* orthorhombic La-123: r2SCAN density 6.64 g/cm^3, energy relative to the most stable decomposition products 5 meV per atom, atomization energy per atom 5.07 eV/atom, total density of states (TDOS) at E_F 0.23 per eV per atom
* orthorhombic NaPd2B2 in Fddd: PBE density 5.70 g/cm^3, energy relative to the most stable decomposition products 243 meV per atom, atomization energy per atom 4.19 eV/atom, total density of states (TDOS) at E_F 0.29 per eV per atom
* monoclinic potassium ferrate in C2/m: r2SCAN density 2.85 g/cm^3, atomization energy per atom 4.08 eV/atom [measured: K2FeO4 (Pnma): density 2.829 g/cm³]
* hexagonal vanadium disilicide: PBE density 4.64 g/cm^3, energy relative to the most stable decomposition products -151 meV per atom, atomization energy per atom 5.32 eV/atom, total density of states (TDOS) at E_F 0.70 per eV per atom [measured: density 4.627 g/cm³ (X-ray)]
* cubic Y2PdBi2 in Pn-3m: PBE density 8.03 g/cm^3, energy relative to the most stable decomposition products 137 meV per atom, atomization energy per atom 4.23 eV/atom, total density of states (TDOS) at E_F 0.20 per eV per atom
* tetragonal Y2Ni2Sn in P4/mbm: r2SCAN density 6.95 g/cm^3, energy relative to the most stable decomposition products 37 meV per atom, atomization energy per atom 4.73 eV/atom, total density of states (TDOS) at E_F 0.52 per eV per atom
* hexagonal LiSrAs in P63/mmc: r2SCAN density 3.95 g/cm^3, energy relative to the most stable decomposition products -65 meV per atom, atomization energy per atom 3.29 eV/atom
* rhombohedral CuCr3O6 in R3: r²SCAN+U density 5.45 g/cm^3